Relaxed structures from a DFT study of the etch step (*O)2SiF2 + HF(g) + NH3(g) → (*O)SiF3 + *OH + NH3(g) (HF breaking the Si-O back bond, with NH3 as the proton's relay; once the site has reacted with 2 HF) on bare α-quartz SiO2(0001), closed by siloxane bridges

They can include metastable forms, forms that only their symmetry keeps from distorting, and reference structures, such as a clean host or a free molecule. Many lattices were held, and may come from another functional. Learned potentials proposed many of the starting structures, and made any amorphous part.

A slab (3 F, 17 H, 77 O and 35 Si atoms), relaxed in r2SCAN+rVV10 with the first 56 atoms held:
132
Lattice="12.8783 0 0 -6.4392 11.153 0 0 0 25" pbc="T T F"
O 4.898 0.035 6
H 0.004 0.703 6.009
O 0.299 1.628 6
H 8.283 2.296 6.009
O 8.578 3.221 6
H 3.683 3.89 6.009
O 3.978 4.815 6
H -0.916 5.483 6.009
O -0.621 6.408 6
H 7.363 7.076 6.009
O 7.658 8.001 6
H 2.764 8.669 6.009
O 3.058 9.595 6
H -1.836 10.263 6.009
H 6.634 0.006 6.192
H 2.035 1.599 6.192
H 10.314 3.192 6.192
H 5.714 4.786 6.192
H 1.115 6.379 6.192
H -3.484 7.972 6.192
H 4.794 9.565 6.192
O 7.541 0.274 6.441
O 2.942 1.867 6.441
O -1.658 3.46 6.441
O 6.621 5.053 6.441
O 2.022 6.647 6.441
O -2.578 8.24 6.441
O 5.701 9.833 6.441
Si 4.106 0.968 7.098
Si -0.493 2.562 7.098
Si 7.786 4.155 7.098
Si 3.187 5.748 7.098
Si -1.413 7.341 7.098
Si 6.866 8.935 7.098
Si 2.267 10.528 7.098
O 9.677 0.513 7.697
O 5.077 2.107 7.697
O 0.478 3.7 7.697
O 8.757 5.293 7.697
O 4.157 6.887 7.697
O -0.442 8.48 7.697
O -5.042 10.073 7.697
O -0.869 1.538 8.291
O 7.41 3.131 8.291
O 2.81 4.724 8.291
O -1.789 6.317 8.291
O 6.49 7.911 8.291
O 1.891 9.504 8.291
O -2.709 11.097 8.291
Si 10.744 0.739 8.89
Si 6.144 2.333 8.89
Si 1.545 3.926 8.89
Si -3.054 5.519 8.89
Si 5.225 7.113 8.89
Si 0.625 8.706 8.89
Si -3.974 10.299 8.89
O 10.223 4.054 9.405
O 6.541 0.88 9.458
O 1.932 2.479 9.494
O 5.633 5.661 9.453
O 1.024 7.251 9.456
O -3.556 8.86 9.474
O 4.727 10.445 9.454
O 10.138 1.577 10.127
O 5.546 3.165 10.13
O 0.962 4.759 10.135
O -3.62 6.357 10.14
O 4.612 7.942 10.122
O 0.049 9.544 10.139
O -4.592 11.141 10.132
Si 1.867 1.474 10.747
Si 10.246 3.09 10.694
Si 5.556 4.666 10.712
Si 0.954 6.263 10.725
Si -3.606 7.854 10.73
Si 4.641 9.441 10.706
Si 0.051 11.044 10.726
H -0.484 2.973 11.374
O -1.327 3.405 11.569
O 7.751 0.262 11.669
O 0.546 1.654 11.723
O 3.106 1.781 11.728
O 9.043 3.347 11.74
O 4.254 4.776 11.672
O 6.82 5.002 11.663
O -0.353 6.344 11.673
O 2.213 6.614 11.679
O 7.969 7.948 11.689
O -2.355 8.206 11.692
O 3.351 9.583 11.674
O 5.917 9.738 11.651
O -1.244 11.141 11.699
Si 7.92 0.365 13.281
Si 3.272 1.882 13.343
Si 8.953 3.082 13.339
Si 4.222 4.621 13.297
Si 6.964 5.053 13.276
Si -0.365 6.115 13.297
Si 2.336 6.702 13.299
Si 7.943 7.766 13.308
Si -2.207 8.244 13.31
Si 3.332 9.42 13.298
Si 6.08 9.827 13.261
Si -1.253 10.979 13.325
Si 0.535 1.414 13.358
O 8.997 1.502 13.623
H -0.917 4.009 13.57
O -5.731 10.978 13.59
O 4.284 3.066 13.706
O -0.165 4.597 13.75
O 8.015 6.2 13.695
O 3.368 7.865 13.698
O -1.189 9.416 13.724
O 7.519 3.648 13.818
O -1.725 6.796 13.843
O 3.845 0.487 13.903
O 6.464 0.607 13.934
O 2.896 5.302 13.865
O 5.522 5.346 13.926
O 0.877 6.96 13.917
O 6.591 8.422 13.856
O 2.013 10.115 13.867
O 4.641 10.145 13.918
O 1.817 2.153 13.987
O -3.662 8.509 13.958
O -0.803 1.897 14.115
O 10.121 3.805 14.202
H 9.956 4.707 14.505
Si 11.764 1.914 15.706
F 10.31 1.448 16.025
F -0.878 3.322 16.342
F -0.126 0.905 16.398
